[PET-MAD-S 1.6 (machine-learned potential)] Au4Te2SeS (Cm): B_0 = 28 GPa
[HISS] YPd2Al3 (P6/mmm), +3% equibiaxial strain in (10-10), other strain components zero: N(E) within ~0.2 eV of E_F = 0.353 states/eV per atom, strain-induced change in total energy = 27.48 meV per atom, mean in-plane normal stress in the tension-positive convention = 7.836 GPa